DFT results

a free-standing (100) film of 6 cation layers cut from antipolar orthorhombic (Pbca) HfO2, indexed on a 10.0 × 5.2 × 5.0 Å cell, at -3% biaxial strain, bare by HSE06 on r²SCAN+rVV10 geometries (remark: not checked against measurements; it may have no barrier to the lower form; only metastable; the k-mesh can miss a band edge) -> electron affinity (from the bulk band edge, mean of both faces) 2.90 eV
one tantalum atom on free-standing monolayer 1H-MoSe₂ with a vacancy of one molybdenum and all its six selenium neighbours, relaxed adsorbed position, 74 atoms per periodic cell of the sheet by HSE06+rVV10 on r²SCAN+rVV10 geometries -> highest filled level relative to the vacuum (on the atom's side) -5.63 eV, lowest empty level relative to the vacuum (on the atom's side) -5.18 eV
thermal ALD of CoSi with CoCp(CO)2 as the cobalt precursor, followed by Si₂Cl₆ and finally H₂, on the Co/Si termination of CoSi(100), doses: 10 Pa for 2 s then 100 Pa for 10 s then 100 Pa for 10 s, with 5 s purges by a mean-field microkinetic model on optB88-vdW//rev-vdW-DF2 (worse than guessing on published processes) (remark: this model missed its lab check; growth from the precursor alone may be false; the model has no sink for the precursor's carbon, so any that stays limits growth; some by-products' volatility is assumed; self-limited growth, off the film's composition) -> net Co growth per cycle (300 °C) 1.0 atoms/nm², net Si growth per cycle (300 °C) 0.60 atoms/nm², net Co growth per cycle (400 °C) 4.6 atoms/nm², net Si growth per cycle (400 °C) 1.6 atoms/nm²
bare monoclinic ZrO2(-111), surface Zr atom (bonded to 6 O, and to O of the adsorbate; 1.0 Å below the adsorbate-free surface's top heavy atom; one of 2 alike) beside intact adsorbed hexafluoroacetylacetone (enol), coverage 0.75 per nm² by PBEsol ΔSCF on r²SCAN+rVV10 geometries (remark: its lab check passed, but had no case like this; at best metastable, as a reacted form is lower; less sure for a transition metal in a compound) -> core-level Zr 3d5/2 binding-energy shift (relative to the substrate's own line) 0.11 eV
OH/H-terminated Si(100)-(2×1) (one of each per dimer, all OH on the same side of the dimer row), Hf atom (bonded to 4 Cl, and to 2 O of the surface) of intact adsorbed HfCl4, adsorption density 0.85 nm⁻² by HSE06 ΔSCF on r²SCAN+rVV10 geometries (remark: not checked against measurements; less sure, as electrons probably drifted into a level that the hole pulls down; less sure for a transition metal in a compound) -> core-level Hf 4f7/2 binding-energy shift (relative to Hf bonded to 4 Cl in gaseous HfCl4) -2.51 eV
Σ11(113)[11̄0] STGB in bcc Mo by PBEsol (remark: not checked against measurements) -> work of separation 4.90 J/m²
hexagonal La2O3 (P-3m1), interstitial H next to interstitial H, charge -1, spin 1/2, about C2 symmetry, nucleus: La with 7 O at 2.35 to 2.76 Å, 4.81 Å from the atom with the most spin, mean of 2 alike by HSE06 (remark: this charge is never the stable one; the isotropic part lacks core polarization) -> isotropic ¹³⁹La hyperfine coupling a 21.3 MHz, axial ¹³⁹La hyperfine coupling b (A∥ = a + 2b) 3.35 MHz
the gas-phase dissociation SiH3(SMe)⁺ → SiH3⁺ + SMe by ωB97M-V//ωB97X-D3(BJ) (remark: not checked against measurements) -> dissociation energy at 0 K 2.66 eV
gaseous Et2O, name: diethyl ether by binary-encounter-Bethe (BEB) theory on Hartree-Fock orbitals with an ωB97M-V threshold (remark: not checked against measurements) -> total electron-impact ionization cross section at 70 eV 12.3 Å², total electron-impact ionization cross section at 100 eV 12.1 Å², total electron-impact ionization cross section at 200 eV 9.84 Å², total electron-impact ionization cross section at 500 eV 5.85 Å², total electron-impact ionization cross section at 1000 eV 3.56 Å²
InGaZnO₄ in the amorphous state, Ga atom (bonded to 5 O; 3.69 Å from the defect) at an O vacancy (charge 0; the missing O was bonded to 3 In and 1 Ga; nearest metals In at 1.5 Å, In at 2.1 Å, Ga at 2.5 Å, In at 2.8 Å and Ga at 3.5 Å) by r²SCAN (remark: not checked against measurements; a learned potential made the glass; with the core hole its sign may differ) -> initial-state Ga 1s binding-energy shift (relative to its element's mean in the defect-free film) 0.38 eV, initial-state Ga 1s binding-energy shift (relative to the same atom without the defect) -0.10 eV
P at the (112̄1)[11̄00] symmetric tilt boundary in hexagonal close-packed Ru, occupying Ru lattice sites, 2.39 solutes per nm² by r²SCAN + Landauer transport (remark: this method missed its lab check on pure metals' clean boundaries; may not be converged) -> specific resistance added to the clean boundary's 0.216 fΩ m², specific resistance 0.612 fΩ m², mean electron reflection probability 49.0 %, Landauer conductance per area 0.7998 ×10¹⁵ S/m²
protolytic elimination of HCl from ZnCl₂ + HCOOH to form Zn(HCOO)Cl in the gas phase by ωB97X-D3(BJ) -> reaction entropy at 298 K and 1 bar -9.2 J/(mol K), zero-point contribution to the reaction enthalpy -12.1 kJ/mol